Calculated properties

According to harmonic transition-state theory on optB88-vdW//rev-vdW-DF2, the surface reaction cyclo[CH₂CH₂CH₂CH₂CH](ads) → cyclo[CH₂CH₂CH₂CHCH](ads) + H(ads) on Co(0001) (remark: the same calculation in rev-vdW-DF2 missed its lab check on barriers) has a 200 °C forward rate constant, log10(k/s⁻¹) of 12.1, a 300 °C forward rate constant, log10(k/s⁻¹) of 12.3, a 400 °C forward rate constant, log10(k/s⁻¹) of 12.4 and a common logarithm of the rate constant of the back reaction in s⁻¹ per site, at 300 °C and unit coverages of 8.3.
At the RPBE//rev-vdW-DF2 level, the reaction H2* → 2 H* on Sc/Si-terminated ScSi(010) (axes c < a < b) (remark: the program warned about an electronic state) shows an activation energy (Ea) relative to the adsorbed reactant state of 0.64 eV and a transition-state level on the energy profile, with the gas-phase reactant as zero of 0.59 eV.
At the transition-state theory on rev-vdW-DF2//r²SCAN+rVV10 level, the reaction O-H* + Mo(PhEt)2 → O-Mo(PhEt)(PhEt·H)* (Mo(PhEt)2 = bis(ethylbenzene)molybdenum) at a full inhibitor layer of (dimethylamino)trimethylsilane (bound by SiMe3(NMe2) + H* → SiC3H9* + C2H7N; 2.7 per nm²), less one molecule per cell, on amorphous Al₂O₃ with 7.2 OH/nm² (A = 1.11 nm², P = 10 Pa) (remark: not checked against measurements; one patch of a glass that a learned potential made; the slab has a lower form; with estimated vibrations) shows a log10 of the rate constant of the reverse reaction in s⁻¹ at 250 °C of 10.1.
According to r²SCAN+rVV10, zinc blende GaN with Zn on 8.33% of the cation sites and Ta on 4.17% of the cation sites (stress-free, one quasi-random Ga42Zn4Ta2N48 cell) has a V per cation of 23.00 Å^3.
At the HSE06 on r²SCAN geometries level, an In atom (with a share of the trapped electrons; neighbours O at 2.12, 2.15, 2.27 and 2.39 Å; nearest metal In at 2.96 Å; 1.67 Å from the defect) at an O vacancy (charge 0; the missing O was bonded to 2 In and 1 Ga; nearest metals In at 1.7 Å, In at 1.9 Å, Ga at 2.3 Å, In at 3.3 Å and In at 3.7 Å) in amorphous In-Ga-Zn oxide (In:Ga:Zn = 3:1:2) (remark: such values missed their lab check, which had only other elements; a learned potential made the glass; it may ionize in a larger cell) shows a nuclear quadrupole interaction constant C_Q(¹¹⁵In) of 284 MHz and a quadrupolar asymmetry parameter ηQ of 0.42.
According to r2SCAN, an O atom (bonded to 3 In and 1 Ga; 3.09 Å from the defect) at interstitial H (charge +1; as a hydroxyl; nearest metals In at 2.6 Å, In at 2.7 Å, In at 2.7 Å, Zn at 2.8 Å and Ga at 3.2 Å) in amorphous In-Ga-Zn oxide (In:Ga:Zn = 2:1:1) (remark: such values missed their lab check; a learned potential made the glass) has a ¹⁷O quadrupole coupling constant (C_Q) of 3.53 MHz and a quadrupolar asymmetry parameter ηQ of 0.17.
At the LDA level, Zn-Zr co-doped wurtzite AlN with 8.33% Zn and 8.33% Zr on the cation sites ((0001) film, -3% biaxial strain, one Al₄₀Zn₄Zr₄N₄₈ SQS, single-domain) (remark: not checked against measurements) shows a piezoelectric tensor component e33 of 1.38 C m⁻², a piezoelectric tensor component e31 of -0.89 C m⁻², a piezoelectric tensor component e15 of -0.63 C m⁻² and a piezoelectric modulus e31,f of a laterally clamped film of -1.36 C m⁻².
At the r²SCAN+rVV10 level, the reaction [C4H9S]* + CoCp(CO)2 → [C4H9S]Co(C5H5)(CO)* + CO (CoCp(CO)2 = dicarbonyl(cyclopentadienyl)cobalt) at a full inhibitor layer of butanethiol (bound by BuSH → C4H9S* + ½ H2; 5.7 per nm²), less one molecule per cell, on clean (0001) facet of Ru (simulation cell cross-section 1.57 nm²) (remark: not checked against measurements; from a constrained structure, not a true saddle; the top may be a constrained point on the way into the layer) shows a transition-state energy relative to the separated reactants of 0.40 eV.
According to RPBE on r²SCAN geometries, iridium interstitial in amorphous Ti₃₅Al₁₅N₅₀ (relaxed from the largest voids, site-averaged) (remark: the same calculation in r2SCAN missed its lab check; a learned potential made the glass; single hops understate the barrier to diffusion) has a smallest single-jump activation barrier of 1.59 eV and a solution energy at the saddle point of the lowest-barrier hop, relative to bulk Ir of 2.62 eV.
According to r²SCAN+rVV10//rev-vdW-DF2, the dissociation of adsorbed CH₃C(CH₂)CH₃ into adsorbed CH₃C(CH₂)CH₂ and H on the N/Ti-terminated TiN(100) surface (remark: not checked against measurements) has an energy change of the surface reaction, each species adsorbed on its own of 0.22 eV.
At the rev-vdW-DF2 level, the band of the N-C stretch of CH2 bonded to C and N (mixed with the N-C stretch of CH3 bonded to N; skeletal bend at Hf bonded to three N and O; one mode per cell) at the reacting site before the step O-H* + O-Hf(NEtMe)3* → (O)2Hf(NEtMe)2* + HNEtMe (earlier: Hf(NEtMe)4 binds at O-H and loses NEtMe as HNEtMe) on amorphous SiO₂ with 4.1 OH/nm² (supercell cross-section 1.5 nm²) (remark: one small patch, and a learned potential made the glass) shows an average length of the bonds undergoing the stretching vibration of 1.464 Å.
At the r²SCAN ΔSCF level, an O atom (neighbours In at 2.09 Å (which has 6 O), In at 2.15 Å (5 O), In at 2.17 Å (5 O), In at 2.22 Å (6 O)) in In₂O₃ (amorphous) (melt-quench model no. 4, without defects) (remark: not checked against measurements; a learned potential made the glass) shows an O 1s chemical shift in binding energy, referenced to the average of all O sites in the defect-free film of 0.08 eV.